Computed values

Task: estimate the harmonic transition-state theory on RPBE//rev-vdW-DF2 result for the reaction HI* → H* + I* on Ru/Si-terminated CsCl-type RuSi(110) precovered with 5.1 I per nm² (0.97 nm² cell) (remark: any barrier to entering the layer is left out).
Answer: log10 of the reaction probability per collision from the gas (300 °C, if the layer doesn't block it) -7.8

Q: What does r2SCAN+rVV10//rev-vdW-DF2 give for the reaction MoCl5* + H* → MoCl4* + HCl* on Mo/Si-terminated tetragonal MoSi2(110) (remark: the same calculation in rev-vdW-DF2 missed its lab check; the saddle is only one stage's, and another may be higher; DFT didn't follow the whole path)?
A: The activation barrier from the separately adsorbed reactants is 2.03 eV.

Q: What does DFT-r2SCAN give for a C atom (bonded to 1 Si at 1.99 Å and 5 Ti at 2.01 to 2.10 Å; bonded to the added Si; 2.0 Å into the electrode from the electrode's outer plane) at Si on Ti's site (in the electrode's outer plane) in a stack of monoclinic HfO₂(001) sandwiched between Ti₃AlC(001) electrodes (remark: one small model of the interface; atoms move off their sites; the stack's own moments are left out)?
A: The Bader charge of C (ground state) is -2.43 e.

Q: What does rev-vdW-DF2 give for an ordered monolayer of the thiol C10H5F17S (R-SH → RS* + ½ H2, R = 1H,1H,2H,2H-perfluorodecyl) on clean NiAl(110) surface (2.89 molecules per nm², 1 per cell) (remark: not checked against measurements)?
A: The reaction energy per molecule (from the uncoated surface and the gas, negative if favourable) is -1.73 eV, the reaction energy per area (from the uncoated surface and the gas, negative if favourable) is -5.0 eV/nm² and the work function of the uncoated surface is 4.92 eV.

Task: estimate the r2SCAN+rVV10 result for the reaction H2O(g) + C2H5* → OH* + C2H6(g) (exchange with a surface group; the molecule's H atom bonds to the surface group's C atom, and the rest of the molecule stays on the surface) at a surface Al atom on (11-20) surface of AlN, otherwise clean (a neighbouring N bears H, 1.07 nm² cell) (remark: not checked against measurements).
Answer: reaction energy (from the separated reactants to the separated products) -1.65 eV

Q: What does r2SCAN+rVV10 give for the band of the symmetric C-H stretch of CH3 bonded to N (5 modes per cell) at the reacting site after the step Hf(NMe2)4 → Hf(NMe2)3* + NMe2* on clean Ge(100)-p(2×2) with buckled dimers (1.3 nm² cell) (remark: the product may have lower forms)?
A: The mean length of the stretching bonds is 1.099 Å and the Cartesian force constant between the bond's two atoms (along the bond) is 28.2 eV/Å².

Q: What does DFT (LDA) give for polar orthorhombic (Pca21) HfO2 with La on 3.12% of the cation sites and V on 3.12% of the cation sites (stress-free, one quasi-random Hf30LaVO64 cell) (remark: not checked against measurements)?
A: The Hill bulk modulus is 175 GPa and the Hill shear modulus is 104 GPa.

Task: estimate the r2SCAN on r2SCAN+rVV10 geometries result for the adsorbed product of the step TiCl4 → TiCl3* + Cl* on bare Au(111) (coverage 0.86 per nm²) (remark: the real surface's full reconstruction is left out; the product may have lower forms).
Answer: work function with the adsorbate 5.56 eV

Q: What does DFT-r2SCAN give for the (N_C–Nᵢ) defect complex in 4H-SiC in P6₃mc (on the hexagonal site of C, net spin 1 μB at charge +1 and 0 μB at charge 0, in a metastable form at charge +1) (remark: one charge would lose its carrier to a band; this method missed its lab check)?
A: The transition level above valence band (+1/0) is -0.02 eV and the transition level below conduction band (+1/0) is 2.62 eV.

Q: What does r2SCAN on HSE06 geometries give for Mg on Hf's site next to Ta on Hf's site in HfO2 in Pca21 (charge 0, spin 1/2, about C1 symmetry) (remark: this charge is never the stable one; the electron may be partly the host's own)?
A: The net spin on all the Hf atoms is -0.03 electrons, the net spin on all the Mg atoms is -0.01 electrons, the net spin on all the O atoms is 1.03 electrons and the net spin on all the Ta atoms is 0.00 electrons.

Task: estimate the ωB97M-V/SMD//B3LYP-D4 result for the oxidative attack of Br₂ on the Ge–Te bond of the GeH₂(OH)–TeGeH₃ cluster model of GeTe in water (3 further explicit waters, etchant at 1 mol/L, multistep oxidation) (remark: this method missed its lab check).
Answer: gas-phase electronic part of the Gibbs energy barrier at 25 °C -74.9 kJ/mol, continuum solvation part of the Gibbs energy barrier at 25 °C 33.5 kJ/mol, zero-point part of the Gibbs energy barrier at 25 °C 9.0 kJ/mol and thermal enthalpy part of the Gibbs energy barrier at 25 °C -2.6 kJ/mol

Task: estimate the rev-vdW-DF2 result for the reaction Si2H6* → 2 SiH3* on Si-terminated CoSi2(111) precovered with 1.3 iPr-amd per nm² (1.49 nm² cell, iPr-amd: N,N'-diisopropylacetamidinate) (remark: this method missed its lab check on clean surfaces' barriers).
Answer: activation barrier from the adsorbed reactant 1.04 eV, reverse activation barrier from the separately adsorbed products 2.26 eV and energy of the transition state relative to the gas-phase reactant 0.71 eV

Task: estimate the optB88-vdW//rev-vdW-DF2 result for cleavage of AlHBr* into AlBr* + H* on a D0₂₃ ZrAl₃(110) slab terminated by Al (remark: this method puts whole depositions too far uphill).
Answer: reaction energy (each species adsorbed separately) 0.13 eV

Q: What does HISS give for interstitial H in amorphous In-Ta oxide (In:Ta = 5:1) (Fermi level at the conduction band minimum, against ½H2) (remark: a learned potential made the glass; not checked against measurements; single trapped electrons weren't searched, and may be lower in hybrids)?
A: The standard deviation over sites of the formation energy (charge +1) is 0.26 eV and the standard deviation over sites of the formation energy (charge -1, counting only the hydride at -1) is 0.37 eV.

Q: What does binary-encounter-Bethe (BEB) theory on Hartree-Fock orbitals with an ωB97M-V threshold give for gaseous Ni(dmae)2 (name: bis(2-dimethylaminoethoxo)nickel) (remark: not checked against measurements)?
A: The peak total electron-impact ionization cross section is 29.6 Å² and the electron energy at the peak of the ionization cross section is 90 eV.

Task: estimate the DD-PBE0 on r2SCAN geometries result for an extra Ir atom in amorphous Y2O3 (charge +1, Fermi level at mid-gap, mean over cells' lowest sites) (remark: not checked against measurements; a learned potential made the glass; the glass settled further in some cells).
Answer: solution energy (against a free Ir atom) -5.20 eV